First-principles data

| compound | symmetry | theory | remark | result |
|---|---|---|---|---|
| TlNa2PBr6 | R-3 | MACE-MPA-0 (machine-learned potential) | - | elastic stiffness c44 4.87 GPa; Poisson's ratio (Hill) 0.265; longitudinal wave speed c_L in a polycrystal 2.276 km/s; polycrystalline shear wave velocity 1.287 km/s; θ_D from the mean sound velocity 130.7 K |
| Ir3Ru | I4/mmm | DFT (LDA) | - | DOS within ~0.2 eV of E_F 0.940 states/eV per atom; Fermi-surface average of v_F 6.491 10⁵ m/s |
| NbTaSrCaBa2O9 | P3m1 | AM05 | doubtful: the cell and its end members may not have kept one structure | enthalpy of mixing ΔH_mix from the P3m1 end members Ba3SrTaNbO9 and Ca3SrTaNbO9 18.81 meV per atom |
| Ni2ZrLa | Amm2 | DFT-PBEsol | - | atomic volume 18.7 A^3/atom |